r²SCAN + spin-orbit coupling predicts that electrons in wolframite-type GaTaO4 [P2/c] has a Seebeck coefficient α for a doping density of 1e+18/cm³ at 600 K of -691 μV K⁻¹, a Seebeck coefficient α for a doping density of 1e+19/cm³ at 600 K of -494 μV K⁻¹, a Seebeck coefficient α for a doping density of 1e+20/cm³ at 600 K of -302 μV K⁻¹ and a Seebeck coefficient α for a doping density of 1e+21/cm³ at 600 K of -141 μV K⁻¹.
r²SCAN gives SrMg2Cu2Ge2 [R-3m, No. 166] a critical temperature Tc (Coulomb pseudopotential μ* = 0.10) of 0.00 K and a critical temperature Tc (Coulomb pseudopotential μ* = 0.16) of 0.00 K.
r²SCAN predicts that In2IrO6 [Pnnm] has a heat of formation of -1.26 eV atom⁻¹.
r²SCAN gives Ruddlesden-Popper Ba2SnO4 a dimensionless Fröhlich coupling strength for electrons of 1.99, an electron polaron binding energy of 109 meV, a m*_pol (electron) of 0.58 m_0 and an average energy of the polar longitudinal-optic modes of 53 meV.
r²SCAN predicts that La3Nb2N6 [I4/mmm, No. 139] has a dν/dP of the highest-wavenumber mode of 2.4 cm-1/GPa, a −∂ln ν/∂ln V for the topmost phonon mode of 0.54, a lowest mode Grüneisen constant from 50 cm-1 upwards of 0.29 and a B0 of 165 GPa.
HSE06 + spin-orbit coupling predicts that p-type carriers in Ca2ZrSnO6 [R3, No. 146] (remark: The holes are so heavy that they may hop rather than move in bands, which the calculation assumes) has a Seebeck coefficient α for a doping density of 1e+18/cm³ at 900 K of 926 μV K⁻¹, a Seebeck coefficient α for a doping density of 1e+19/cm³ at 900 K of 727 μV K⁻¹, a Seebeck coefficient α for a doping density of 1e+20/cm³ at 900 K of 529 μV K⁻¹ and a Seebeck coefficient α for a doping density of 1e+21/cm³ at 900 K of 332 μV K⁻¹.
r²SCAN gives In3AlP4 [P-43m] an explicit (electron-phonon) part of the temperature derivative of the energy gap at 300 K of -0.34 meV/K, a fixed-lattice el-ph contribution to ΔEg(ZPR) of -63 meV and an electron-phonon renormalization of the band gap at 300 K (fixed lattice) of -133 meV.
r²SCAN + spin-orbit coupling predicts that LuBiO4 [P2/c, No. 13] (remark: The undoped crystal's own electrons and holes change the coefficient by 10 μV/K or more up to 10¹⁹ per cm³ at 900 K, and the second set's often at heavier doping and lower temperature too. Those values, of which some even have their sign reversed, hang on the gap, and on giving electrons and holes the same relaxation time. r2SCAN usually makes a gap too narrow. HSE06 gives these bands a gap of 2.06 eV) has an undoped electrical conductivity over relaxation time along the best-conducting direction at 600 K of 0.0017 ×10¹⁸ per Ω m s, an undoped electrical conductivity over relaxation time along the best-conducting direction at 900 K of 0.063 ×10¹⁸ per Ω m s, an undoped conductivity-to-relaxation-time ratio in the second most conductive principal direction at 600 K of 0.0010 ×10¹⁸ per Ω m s, an undoped conductivity-to-relaxation-time ratio in the second most conductive principal direction at 900 K of 0.038 ×10¹⁸ per Ω m s, an undoped σ/τ along the least conducting axis at 600 K of 0.00097 ×10¹⁸ per Ω m s and an undoped σ/τ along the least conducting axis at 900 K of 0.036 ×10¹⁸ per Ω m s.
r²SCAN+rVV10 and r²SCAN predicts that In2Se2S [C2/m, No. 12] has a strongest IR peak position of 295 cm^-1, an IIR of the strongest band of 363 km/mol, a total infrared intensity of 1392 km/mol and a highest infrared-active longitudinal optical mode frequency of 331 cm^-1.
HSE06 + spin-orbit coupling predicts that negative charge carriers (e⁻) in UO2(OH)2 [Cmce, No. 64] (remark: The electrons are so heavy that they may hop rather than move in bands, which the calculation assumes) has a Seebeck coefficient α for a doping density of 1e+18/cm³ at 300 K of -728 μV K⁻¹, a Seebeck coefficient α for a doping density of 1e+19/cm³ at 300 K of -529 μV K⁻¹, a Seebeck coefficient α for a doping density of 1e+20/cm³ at 300 K of -331 μV K⁻¹ and a Seebeck coefficient α for a doping density of 1e+21/cm³ at 300 K of -137 μV K⁻¹.
r²SCAN + spin-orbit coupling predicts that electrons in HgGa4As4Se [R3m] (remark: The undoped crystal's own electrons and holes change the coefficient by 10 μV/K or more up to 10¹⁸ per cm³ at 900 K, and the second set's often at heavier doping and lower temperature too. Those values hang on the gap, and on giving electrons and holes the same relaxation time. r2SCAN usually makes a gap too narrow. HSE06 gives these bands a gap of 0.90 eV) has a (PF/τ)_max (600 K, abs(S) ≥ 100 μV/K) of 2.2 ×10¹⁰ W/(m K² s).
r²SCAN gives MoCoB [Pnma, No. 62] a largest phonon frequency in the Brillouin zone of 630 cm^-1, an average phonon frequency ⟨ω⟩ of 335 cm^-1, a Debye temperature θD from the average phonon frequency of 642 K, a largest frequency gap in the phonon band structure of 148 cm^-1, a zero-point energy (ZPE) of 62.2 meV atom⁻¹ and a constant-volume specific heat capacity at 298 K of 0.358 J g⁻¹ K⁻¹.
r²SCAN+rVV10 predicts that B1 LaP has an average phonon frequency ⟨ω⟩ of 164 cm^-1, a Debye temperature θD from the average phonon frequency of 315 K, a largest frequency gap in the phonon band structure of 0 cm^-1, a zero-point energy (ZPE) of 30.5 meV atom⁻¹ and a constant-volume specific heat capacity at 298 K of 0.277 J g⁻¹ K⁻¹.
r²SCAN+U gives MgFeCrO4 [P4122, No. 91] (T = 300 K) a κL along a in a single 100 nm grain of 14 W/(m K), a κL ∥ b (within one 100 nm grain) of 14 W/(m K) and a lattice thermal conductivity along the c axis within a single 100 nm grain of 14 W/(m K).
r²SCAN+rVV10 and r²SCAN predicts that Cs2DyCl5 [Pnma, No. 62] has a strongest IR peak position of 250 cm^-1, an IIR of the strongest band of 205 km/mol, a total infrared intensity of 1054 km/mol and a highest infrared-active longitudinal optical mode frequency of 300 cm^-1.
r²SCAN+U+rVV10 and HSE06 predicts that Bi2CoO3(SO4) [Pbcm, No. 57] has a total (electronic + ionic) dielectric constant of 16.2.
HSE06 + spin-orbit coupling gives p-type carriers in Zn2Sn2As3P [C2, No. 5] a (PF/τ)_max (300 K, abs(S) ≥ 100 μV/K) of 6.5 ×10¹⁰ W/(m K² s) and a (PF/τ)_max (600 K, abs(S) ≥ 100 μV/K) of 28 ×10¹⁰ W/(m K² s).
HSE06 + spin-orbit coupling gives BaInGeF [P4/nmm, No. 129] an undoped electrical conductivity over relaxation time at 300 K of 100 ×10¹⁸ per Ω m s, an undoped electrical conductivity over relaxation time at 600 K of 110 ×10¹⁸ per Ω m s and an undoped electrical conductivity over relaxation time at 900 K of 110 ×10¹⁸ per Ω m s.
HSE06 + spin-orbit coupling predicts that p-type carriers in La3BiTe3 [R-3, No. 148] has a peak τ-scaled power factor σS²/τ at 300 K of 6.5 ×10¹⁰ W/(m K² s), a peak τ-scaled power factor σS²/τ at 600 K of 13 ×10¹⁰ W/(m K² s) and a peak τ-scaled power factor σS²/τ at 900 K of 16 ×10¹⁰ W/(m K² s).
r²SCAN gives ordered Sc0.25Al0.75N [Cm, No. 8] (T = 300 K) a wavenumber below which vibrational modes carry 50% of the heat current of 143 cm^-1 and a wavenumber below which vibrational modes carry 90% of the heat current of 337 cm^-1.
r²SCAN predicts that ordered Cd0.8Zn0.2O [I4, No. 79] has a vibrational free energy at 50 K of 43 meV atom⁻¹, a vibrational free energy at 100 K of 40 meV atom⁻¹, a vibrational free energy at 200 K of 25 meV atom⁻¹, a vibrational free energy at 298 K of 1 meV atom⁻¹, a vibrational free energy at 600 K of -114 meV atom⁻¹ and a vibrational free energy at 1000 K of -325 meV atom⁻¹.
r²SCAN gives BiV3O9 [C2221, No. 20] an average electronic contribution to the dielectric constant of 4.41.
r²SCAN+U and HSE06 predicts that Na2Ni3(PO4)2(OH)2 [C2/m, No. 12] has a strongest IR peak position of 3487 cm^-1, an IIR of the strongest band of 4019 km/mol, a total infrared intensity of 13455 km/mol and a highest infrared-active longitudinal optical mode frequency of 3541 cm^-1.
r²SCAN predicts that Rb2Ti6O13 [C2/m] (at 300 K) has a median group velocity of heat-carrying phonons along the direction of highest thermal conductivity of 2.5 km/s and a median lifetime of heat-carrying phonons along the direction of highest thermal conductivity of 4.6 ps.